DFT results

r2SCAN meta-GGA run on Si dangling bond with mixed back-bonding (two O, one Si) near SiO2-covered Si(110), 1.4 Å into the amorphous SiO2 from interface 1, total charge -1, reaction: Si-H + H in a bond of the channel → bare Si + H2 (remark: one path at one site in one model; the bonds that change differ from those named; the products have a lower arrangement; the same calculation in HSE06 missed its lab check) finished: energy of the final state relative to the neutral dangling bond alone, H2 in the gas and an electron at the conduction edge of Si = 0.96 eV